Crystal  Case  Functional  Remark  sum of the two in-plane components of the infrared intensity per cell [km/mol]
α-cristobalite SiO$_{2}$(101) surface with 4.9 single silanol groups per nm²  band of the symmetric C-H stretch of CH3 bonded to C (mixed with the symmetric C-H stretch of CH2 bonded to C and N; 2 modes per cell) at the reacting site after the step O-SiMe3* + SiH2(NEt2)2 → O-SiH2(NEt2)* + SiMe3(NEt2) (earlier: SiMe3(NMe2) binds at O-H and loses NMe2 as HNMe2), supercell cross-section 1.6 nm²  PBEsol  not checked against measurements; the product may have lower forms; rough, from few k-points  14